Calculated properties

B2GP-PLYP-D3(BJ)//ωB97X-D3(BJ) predicts that the gas-phase dissociative ionization e⁻ + SiMeBr → SiBr + CH3⁺ + 2 e⁻ (remark: not checked against measurements) has a thermodynamic threshold energy at 0 K of 12.78 eV.

HSE06 hybrid DFT predicts that RhB [P63/mmc] (r2SCAN structure) has a (ρ₀λ)_a, constant mean free path of 25.2 ×10⁻¹⁶ Ω m², a resistivity–mean free path product for transport along c, constant-λ approximation of 13.6 ×10⁻¹⁶ Ω m² and a ratio λ/⟨σ⟩ of mean free path to direction-averaged conductivity (constant λ) of 19.6 ×10⁻¹⁶ Ω m².

r²SCAN+rVV10 predicts that Mo(CO)6 adsorbed on a full inhibitor layer of 2,2,6,6-tetramethyl-3,5-heptanedione (enol) (bound by Hthd + OH* → C11H19O2* + H2O; 1.8 per nm²) on a-Al2O3 slab with 7.2 surface OH per nm² (1.11 nm² cell) (remark: one patch of a glass that a learned potential made; the slab has a lower form) has a shortest oxygen–hydrogen distance, from the molecule to an inhibitor of 2.58 Å, a z(Mo, precursor) − z(top heavy atom, undisturbed layer) of 2.4 Å and a Q_Bader(adsorbate) of -0.02 e.

HSE06-D3//r²SCAN+rVV10 predicts that Pt(MeCp)Me3 adsorbed on fluorinated β-Ga2O3(010), with 2.9 terminal F and 8.7 bridging F per nm² (coverage 0.73 per nm², intact) (remark: not checked against measurements; the surface is metastable, as it has a lower form; a bond of the surface opens) has an electronic adsorption energy ΔE_ads, exothermic negative of -1.40 eV.

B2GP-PLYP-D3(BJ)//ωB97X-D3(BJ) gives the gas-phase ion-pair formation e⁻ + SnMe(OMe)2 → Sn(OMe)2⁺ (rearranged) + CH3⁻ + e⁻ (remark: not checked against measurements) a thermodynamic threshold energy at 0 K of 9.05 eV.

harmonic transition-state theory on r²SCAN+rVV10//rev-vdW-DF2 gives the surface reaction Al(CH3CH(CH2)CH3)(C5H5)* → Al(CH3CH(CH2)CH3)* + C5H5* on RhAl(110) (Al/Rh termination) (remark: the same calculation in rev-vdW-DF2 missed its lab check on barriers) a log10(kf/s⁻¹) at 200 °C of 9.9, a log10(kf/s⁻¹) at 300 °C of 10.5, a log10(kf/s⁻¹) at 400 °C of 11.0 and a log10 of the backward rate constant in site⁻¹ s⁻¹ at 300 °C and unit coverages of 9.8.

transition-state theory on rev-vdW-DF2//r²SCAN+rVV10 predicts that the reaction O-H* + MoO2Cl2 → O-MoO2Cl* + HCl on a-Ta2O5 slab with 4.7 surface OH per nm² (1.27 nm² cell, gas at 10 Pa) (remark: this method missed its lab check on sticking probabilities; a higher saddle may lie on the way; a lower path may exist; a proton moves first, over the path's highest saddle; one patch of a glass that a learned potential made; other bonds change too; the slab has a lower form; with estimated vibrations) has a log10 of the reverse rate constant in s⁻¹ at 250 °C of 12.3 and a log10 of the reactive sticking probability at 250 °C of 0.0.

r2SCAN meta-GGA predicts that C [Fd-3m] (in shear on (111) along [-1-12], other stresses relaxed) has a Cauchy shear stress at 21% shear strain of 115.5 GPa, a Cauchy shear stress at 24.5% shear strain of 130.7 GPa, a Cauchy shear stress at 26.2% shear strain of 135.4 GPa, a Cauchy shear stress at 27.1% shear strain of 137.6 GPa and a Cauchy shear stress at 27.6% shear strain of 138.2 GPa.

r²SCAN+rVV10 predicts that w-GaN:Sc with Sc at 58.3% of cation sites (stress-free, one quasi-random Sc28Ga20N48 cell, single domain) (remark: this method missed its lab check; uncertain, as one strain is very soft) has a d33 of 142.5 pm/V, a d31 of -46.0 pm/V and a d15 of -1.1 pm/V.

HSE06 on r²SCAN geometries gives an O atom (neighbours Ga at 1.85 Å (which has 3 O), Ga at 1.86 Å (4 O), Zn at 2.08 Å (4 O); 2.98 Å from the defect) at an O vacancy (charge +1; the missing O was bonded to 2 Ga and 2 Zn; nearest metals Ga at 1.9 Å, Zn at 2.4 Å, Zn at 2.4 Å, Ga at 2.7 Å and Ga at 3.5 Å) in In-Ga-Zn oxide (amorphous, 1:3:6 metal atomic ratio) (remark: a learned potential made the glass; this form is never the stable one in HSE06) a s-orbital spin population in the atom's PAW sphere of 0.006 electrons and an on-site p spin magnetisation within the PAW radius of 0.058 electrons.

HSE06 on r²SCAN geometries gives an O atom (bonded to 1 Ga and 3 Zn at 1.88 to 2.04 Å) in In-Ga-Zn oxide (amorphous, 5:1:3 metal atomic ratio) (defect-free, quenched sample 2) (remark: such values missed their lab check; a learned potential made the glass) a ¹⁷O C_Q of -1.67 MHz.

LAK on r²SCAN geometries predicts that an In atom (bonded to 6 O; 3.48 Å from the defect) at interstitial H (charge -1; as a hydroxyl; nearest metals In at 2.5 Å, In at 2.6 Å, In at 2.6 Å, In at 2.7 Å and In at 3.0 Å) in non-crystalline In-Zn oxide of metal composition In:Zn = 5:1 (remark: such values missed their lab check, which had only other elements; a learned potential made the glass; it may ionize in a larger cell; metals trap two of the electrons, and in HSE06 such forms are almost never as stable as charge +1; includes a lasting rearrangement of the glass) has a nuclear quadrupole interaction constant C_Q(¹¹⁵In) of 275 MHz.